Task: estimate the DFT (PBE) result for Li₂PbAl [P4/mmm].
Answer: bulk modulus 34 GPa

Q: What does rev-vdW-DF2 give for Ge₂VSbTe₅ [P3m1] (-2.25% biaxial strain in the (0001) plane, other dimensions held)?
A: The mean distance to the nearest neighbour is 2.842 Å, the shortest distance from V to its first shell of neighbours is 2.736 Å and the longest distance from V to its first shell of neighbours is 2.818 Å.

Task: estimate the PET-OMat-S (machine-learned potential) result for Cs₃Ti₂CrF₁₂ [Amm2].
Answer: volume 19.2 Å³/atom

Task: estimate the PW91 result for cubic Laves phase HfW₂.
Answer: calculated band gap 0.00 eV

Task: estimate the PET-OMat-S (machine-learned potential) result for RuNiGe₂ [Pmc2₁].
Answer: volume 14.3 Å³/atom

As measured, In0.5Al0.5N (alloy, wurtzite, P63mc) has an optical gap of 2.56 eV (film, sputtered on sapphire, degenerate n-type 10^20-10^21 cm-3, Burstein-Moss shifted).
Task: estimate the DFT (PBEsol) result for ordered In₀.₅Al₀.₅N [Cm].
Answer: calculated band gap 1.11 eV

Q: What does HSE06@PBE give for HfPtS₄ [P2/m]?
A: The calculated smallest direct gap is 1.732 eV.

Task: estimate the HSE06@PBE result for α-BeSO₄.
Answer: calculated band gap 8.91 eV

Q: What does DFT (PBEsol) give for MgPbO₂ [P4/nmm] (remark: doubtful: it includes the strain energy of another functional's geometry)?
A: The formation energy is -1.72 eV/atom.

Q: What does SevenNet-l3i5 (machine-learned potential) give for CrFeCo6Si8 [R3]?
A: The lowest optical phonon at the zone centre (negative if imaginary) is 131.4 cm⁻¹.

Task: estimate the LAK result for ordered InP₀.₅As₀.₅ [P4̄m2] (+3% biaxial strain in the (001) plane).
Answer: lowest optical phonon at the zone centre (negative if imaginary) 34.47 cm⁻¹

Task: estimate the r2SCAN meta-GGA result for Sc₃GaO₆ [R3] (remark: doubtful: it includes the strain energy of another functional's geometry).
Answer: formation energy -3.39 eV/atom